Calculated properties

When ZnSiN2 [P3m1] ((0001) biaxial strain, ε = +1.2%) is calculated with DFT (PBEsol), the lowest zone-center optical phonon frequency (negative if imaginary) is 163.5 cm^-1. We ran GW (G₀W₀@LDA) on GaAl2PAs2 [P3m1] (-1% [0001] uniaxial strain) and found that its theoretical E_g is 1.57 eV. We ran PET-OMat-S (machine-learned potential) on WMoN2 [P-3m1] (+1.5% uniaxial strain along [0001]) and found that its average volume per atom is 10.2 A^3/atom. We ran rVV10 on Bi5SbSe3Te3 [P3m1] and found that its C44 is 25.82 GPa and its polycrystalline Poisson's ratio ν (Hill average) is 0.265. When LuN [Fm-3m] is calculated with PET-OMat-S (machine-learned potential), the bulk modulus is 155 GPa. We ran DFT (PBEsol) on HfSi3O8 [R3m] and found that its crystal density is 2.688 g/cm3, its average nearest-neighbor distance is 1.648 angstrom, its unit cell dimension a is 5.469 angstrom, its lattice constant c is 27.96 angstrom and its ⟨d_NN⟩ (Hf site, 4-fold coordination) is 1.912 angstrom. When GaAlO3 [R-3] (+2.4% [0001] uniaxial strain) is calculated with rSCAN, the average electron effective mass is 0.32 m₀. When L10 NiFe (external pressure of 3 GPa) is calculated with DFT (PBEsol) (remark: without LO-TO splitting), the highest phonon wavenumber at q = 0 (without LO–TO splitting) is 308 cm^-1. When a two-dimensional structure of HfSn2S5Se is calculated with WC (remark: doubtful), the electron affinity (EA) is 5.63 eV. We ran DFT (PBE) on SnGeHf2O8 [Cmm2] and found that its unit cell dimension a is 6.735 angstrom, its lattice constant b is 6.744 angstrom, its lattice constant c is 6.341 angstrom, its crystal density is 7.799 g/cm3, its average nearest-neighbor distance is 2.002 angstrom and its minimum first-shell distance around Ge is 1.945 angstrom. When Ca2TiSnO6 [P4/mmm] is calculated with DFT (PBE), the formation energy from the elements is -2.50 eV/atom. When ScGeSbTe4 [Cmme] is calculated with SevenNet-0 (machine-learned potential), the bulk modulus is 39 GPa. When CdHg3S2Se2 [P3m1] is calculated with PET-OMAD-S (machine-learned potential), the C44 is 11.48 GPa. When ScInN2 [P4/mmm] (at 6 GPa) is calculated with DFT (PBE), the arithmetic mean of the Voigt and Reuss shear moduli is 123.1 GPa, the modulus of elasticity (Hill average) is 307.5 GPa, the C11 is 392.0 GPa, the C12 is 95.38 GPa and the C13 is 133.8 GPa. When TaNbC2 [P-6m2] is calculated with SevenNet-0 (machine-learned potential), the average volume per atom is 13.3 A^3/atom. We ran DFT-LDA on WCo2 [P-3m1] (remark: doubtful) and found that its net spin moment is 0.11 μ_B/atom.